According to optB88-vdW, SrBi2O6 (P-31m) has a formation energy of -1.54 eV per atom.